Sc3CoPd2Ag3Zn3 in Imm2 | r2SCAN+rVV10 (remark: doubtful: it includes the strain energy of another functional's geometry) | energy of mixing ΔE_mix (reference states: ScPdAgZn and ScCoAgZn, both in space group F-43m) -2.849 meV per atom